First-principles data

## MoO₂F adsorbed on the Mo (111) facet
detailed balance with unit sticking on rev-vdW-DF2 results
remark: this method missed its lab check on binding energies
lg(k_des/s⁻¹) at T = 200 °C: -50.9
lg(k_des/s⁻¹) at T = 300 °C: -38.7
lg(k_des/s⁻¹) at T = 400 °C: -30.1

## NO adsorbed on Ru(0001)
detailed balance with unit sticking on optB88-vdW//rev-vdW-DF2 results
remark: the same calculation in rev-vdW-DF2 missed its lab check on binding energies
lg(k_des/s⁻¹) at T = 200 °C: -12.5
lg(k_des/s⁻¹) at T = 300 °C: -7.5
lg(k_des/s⁻¹) at T = 400 °C: -3.9